DFT results

Compound & Symmetry & Case & Theory & Remark & Result \\
\hline
Hf4ZrS2Se8 & P3m1 & Ta substituting for Hf (site 4 of 4), 1 in 12 & r²SCAN+D3(BJ) & doubtful: the moment doesn't fit the electron count, so bands are partly filled on this k-mesh & total magnetization of the cell 0.615 Bohr magnetons; largest on-site spin moment 0.264 Bohr magnetons \\
ScAl2B3N6 & Cm, #8 & zinc incorporated on the aluminum sublattice (ZnAl) (site 2 of 2), on 1 of 6 sublattice sites & r²SCAN+rVV10 & - & total magnetization of the cell 1 Bohr magnetons; largest on-site spin moment 0.167 Bohr magnetons \\
ErAu2In & Fm-3m, #225 & - & DFT (PBEsol) & doubtful & near-Fermi-level density of states (DOS, window half-width ≈ 0.4 eV) 1.552 states/eV per atom; spin polarization ratio near the Fermi energy -74.23 % \\
GaAlPAs & P3m1 & - & HSE06 hybrid DFT & - & theoretical width of the largest electronic gap close to E_F 1.961 eV; theoretical E_LUMO − E_HOMO 1.961 eV \\
Hf2PtS4Se2 & P3m1, #156 & - & PET-OMat-S+D3(BJ) (machine-learned potential) & - & stiffness matrix element C44 16.23 GPa; Poisson's ratio from the Hill-averaged bulk and shear moduli 0.224 \\
La3Bi2S & P-3m1, #164 & selenium incorporated on the sulfur sublattice (SeS), on 1 of 4 sublattice sites & DFT-LDA & doubtful: it includes the strain energy of another functional's geometry & energy of substitution 0.4 eV \\
ordered Ga0.75Al0.25As & Pmm2, #25 & neutral aluminum-on-arsenic antisite (AlAs) (next to 2 Al and 2 Ga), supercell size: 32 atoms & rVV10 & doubtful: the moment doesn't fit the electron count, so bands are partly filled on this k-mesh & theoretical E_LUMO − E_HOMO 0.000 eV \\
Cr3Si-type V3Pt & - & copper incorporated on the platinum sublattice (Cu_Pt), on 1 of 8 sublattice sites & HSE12s & - & near-Fermi-level density of states (DOS, window half-width ≈ 0.4 eV) 0.759 states/eV per atom \\
Hg2ZnSTe2 & I-4m2, #119 & (100) surface plane, d_slab = 8.7 Å & HSE06 hybrid DFT & - & E_vac − E_VBM 5.5 eV \\
Rb4NiO4 & C2/m & - & r2SCAN meta-GGA & - & minimum atomic pair distance r_min 1.806 Å \\
Au5GaSn4 & P1, #1 & neutral tin-on-gold antisite (SnAu) (site 5 of 5), supercell size: 30 atoms & optB88-vdW & - & near-Fermi-level density of states (DOS, window half-width ≈ 0.4 eV) 0.395 states/eV per atom \\
Co3Si & P63/mmc, #194 & iridium incorporated on the silicon sublattice (IrSi), on 1 of 6 sublattice sites & r2SCAN meta-GGA & - & energy of substitution 1.8 eV \\
Cd4FeOSe4 & I-4, #82 & neutral vacancy on the cadmium sublattice (VCd), 30-atom host supercell, chemical potentials taken from the elemental phases & r2SCAN meta-GGA & - & defect formation energy 1.7 eV \\
BiSAt & P21/m & neutral S vacancy, 24-atom cell & mTASK & - & theoretical width of the largest electronic gap close to E_F 1.677 eV; theoretical E_LUMO − E_HOMO 1.677 eV \\
PbCdSn2Se4 & C2/m, #12 & - & r2SCAN meta-GGA & - & bulk modulus B_0 48 GPa \\
CrTiHfN3 & P3m1, #156 & (11-20) surface plane, d_slab = 7.7 Å & DFT (PBEsol) & not the ground state & average nearest-neighbor distance 2.024 Å; z_max − z_min of the slab's atomic positions 6.171 Å; minimum atomic pair distance r_min 1.958 Å \\